- Na2CoP2O7 [P-421m], neutral O vacancy: r²SCAN+U change of the net moment by a vacancy 0.00 μB
- Na$_{2}$AlRhO$_{4}$ [C2/m], neutral O vacancy (VO): r2SCAN change of the net moment by a vacancy 0.00 μB
- gadolinium pyrosilicate [P2$_{1}$/c], neutral O vacancy (VO): r2SCAN change of the net moment by a vacancy 0.00 μB
- La$_{5}$AgSe$_{8}$ [I$\bar{4}$], neutral La vacancy (VLa): r²SCAN+rVV10 change of the net moment by a vacancy 1 μB
- YWN$_{2}$ [P6$_{3}$/mmc], neutral W vacancy (VW): r2SCAN change of the net moment by a vacancy -8.99 μB
- CaScIn6 [P4/mmm], neutral Sc vacancy: r2SCAN change of the net moment by a vacancy 0.00 μB
- EuInN [P4/nmm], neutral N vacancy (VN): r2SCAN change of the net moment by a vacancy 0.75 μB
- CuCd2InS4 [Pmn21], neutral Cu vacancy: r2SCAN change of the net moment by a vacancy 0.00 μB